Simulation summary

At the DFT-r2SCAN level, Cu2Be (P-3m1) shows a formation energy of 0.0 eV/atom.

At the DFT-r2SCAN level, HfZnCu2Te4 (No. 111) shows a formation energy of -0.5 eV/atom.

At the DFT-PBEsol level, Y2Li2S3 (No. 166) shows a formation energy of -1.8 eV/atom.

According to DFT-r2SCAN, HfTh2Si2 (No. 127) has a formation energy of -0.7 eV/atom.

According to DFT-r2SCAN, LiRhSi4 (I4/mcm) has a formation energy of -0.3 eV/atom.

According to DFT-r2SCAN, tricesium phosphate (Cs3PO4) (No. 62) has a formation energy of -2.3 eV/atom. When it is measured, the formation enthalpy is -1909 kJ/mol (298 K).

At the r2SCAN+rVV10 level, potassium bismuth disulfide (KBiS2) (No. 166) shows a formation energy of -1.0 eV/atom.

At the r2SCAN+rVV10 level, ZnCu2GeO4 (No. 31) shows a formation energy of -1.2 eV/atom.